Computed values

With HISS, we obtain for As_Si (site 6 of 8) in Ni3Co2Mo2Si8 (space group R3m) (1 out of 24) a density of states within about 0.4 eV of the Fermi level of 0.284 states/eV per atom. With r²SCAN+SOC, we obtain for a (10-11) slab of Ag2Pt (space group P-3m1) (11.4 Å thick film) (remark: doubtful: it includes the strain energy of another functional's geometry) a surface energy of 1.4 J/m2. Calculations on Cu4MnZr (space group F-43m) with PBEsol yield a shear modulus (Hill average) of 63.05 GPa, a Young's modulus (Hill average) of 165.4 GPa, an elastic constant C11 of 221.6 GPa, an elastic constant C12 of 108.5 GPa, an elastic constant C44 of 67.79 GPa and a highest zone-centre vibration of the computed cell of 345.1 cm⁻¹. With LDA, we obtain for Ta_Ge (4-fold site) in gamma-Ge3N4 (space group Fd-3m) (1 out of 12) a computed widest gap near the Fermi level of 1.815 eV and a computed gap between filled and empty levels of 0.000 eV. With B3PW91, we obtain for neutral V_Ta in AgTaS2 (space group P63/mmc) (32 atoms per supercell) (remark: doubtful) a net spin moment of the cell of 1 μB. Calculations on the (010) surface of Rb2ZrCl4Br2 (space group C2/m) (10.9 Å film) with r2SCAN yield a surface energy of 0.1 J/m2. Calculations on Si_Al (next to 6 Al and 8 Ru) in Al4AuRu3 (space group Pmmm) (1 out of 16) with PBEsol yield a substitution energy of 0.0 eV. With PET-OMat-S+D3(BJ) (machine-learned potential), we obtain for Ga8Se3S5 (space group Cm) a formation energy of -0.7 eV/atom. With r2SCAN, we obtain for Mg2Cd2S3Te (space group P3m1) a formation energy of -1.1 eV/atom. With r²SCAN+rVV10, we obtain for P_O (site 2 of 3) in SO3 (space group P21/c) (1 out of 24) (remark: doubtful: the cells may differ in a second way, such as a distortion that only some of them made, so their differences needn't come from the stated change) a substitution energy of 4.8 eV. Calculations on Ti2AgAu3 (space group Imma) with r2SCAN (remark: doubtful: the cell and its end members may not have kept one structure) yield an energy of mixing from TiAg2 and TiAu2 in the P4/nmm structure of -57.76 meV/atom. With r²SCAN+rVV10, we obtain for Ge_Co in HfCo2Si2 (space group I4/mmm) (1 out of 10) a density of states within about 0.4 eV of the Fermi level of 0.491 states/eV per atom.